DFT results

crystal, symmetry, theory, result, expt.
pseudobrookite Fe2TiO5, -, r2SCAN+U, calculated density 4.34 g/cm^3; formation energy ΔEcp relative to the most competing phases 28 meV atom⁻¹, "density 4.39 g/cm³ (pseudobrookite, mineral specific gravity)"
Bi2SnTe4, R-3m, r2SCAN+rVV10, average surface energy of the equilibrium crystal shape 0.27 J/m^2; fraction of the Wulff shape covered by the predominant {hkl} family 50 %; ECS flatness 2.52; elongation of the equilibrium crystal shape 1; ECS sphericity 0.79; ΔEf (5 nm particle) -0.187 eV/atom, -
Ba15CdZr4Ti12O48, Cm, DFT-HSE06, formation energy from the elements -3.21 eV/atom, -
Ba3HgIn, Cmcm, "r2SCAN+rVV10, for its lowest face", surface energy 0.30 J/m^2; WF 2.52 eV, -